DFT results

Compound & Space group & Functional & Result \\
\hline
NaGdCu2F8 & I422 & r2SCAN+DMFT at 600 K, paramagnetic & largest equal-time local moment along one axis in DMFT 0.97 μ_B; largest long-lived local moment along one axis in paramagnetic DMFT 0.94 μ_B \\
monoclinic CaVSi$_{2}$O$_{6}$ & C2/c, monoclinic & PBEsol+DMFT at 600 K, paramagnetic & largest equal-time local moment along one axis in DMFT 3.01 μ_B; largest long-lived local moment along one axis in paramagnetic DMFT 2.94 μ_B; paramagnetic DFT+DMFT gap 2.98 eV \\
monoclinic Mn$_{2}$CrSbO$_{6}$ & P2$_{1}$/c, monoclinic & PBEsol+DMFT at 600 K, paramagnetic & largest equal-time local moment along one axis in DMFT 4.87 μ_B; largest long-lived local moment along one axis in paramagnetic DMFT 4.86 μ_B; paramagnetic DFT+DMFT gap 2.59 eV \\
Ruddlesden-Popper Sr$_{3}$Fe$_{2}$O$_{6}$ & - & PBEsol+DMFT at 600 K, paramagnetic & largest equal-time local moment along one axis in DMFT 4.67 μ_B; largest long-lived local moment along one axis in paramagnetic DMFT 4.64 μ_B; paramagnetic DFT+DMFT gap 2.2 eV \\
rhombohedral Mn$_{7}$F$_{16}$ & R-3, rhombohedral & PBEsol+DMFT at 600 K, paramagnetic & largest equal-time local moment along one axis in DMFT 4.92 μ_B; largest long-lived local moment along one axis in paramagnetic DMFT 4.91 μ_B \\
β-VTeO$_{4}$ & - & r2SCAN+DMFT at 600 K, paramagnetic & largest equal-time local moment along one axis in DMFT 1.58 μ_B; largest long-lived local moment along one axis in paramagnetic DMFT 1.01 μ_B; paramagnetic DFT+DMFT gap 1.79 eV \\
tetragonal Na$_{4}$RuO$_{4}$ & I4/m, tetragonal & r2SCAN+DMFT at 600 K, paramagnetic & largest equal-time local moment along one axis in DMFT 2.11 μ_B; largest long-lived local moment along one axis in paramagnetic DMFT 1.66 μ_B; paramagnetic DFT+DMFT gap 0.0 eV \\
orthorhombic Ti$_{2}$VO$_{4}$ & Fdd2, orthorhombic & r2SCAN+DMFT at 600 K, paramagnetic & largest equal-time local moment along one axis in DMFT 2.49 μ_B; largest long-lived local moment along one axis in paramagnetic DMFT 2.19 μ_B; paramagnetic DFT+DMFT gap 0.0 eV \\
tetragonal GaMoO$_{4}$ & I4$_{1}$md, tetragonal & r2SCAN+DMFT at 600 K, paramagnetic & largest equal-time local moment along one axis in DMFT 1.64 μ_B; largest long-lived local moment along one axis in paramagnetic DMFT 0.88 μ_B \\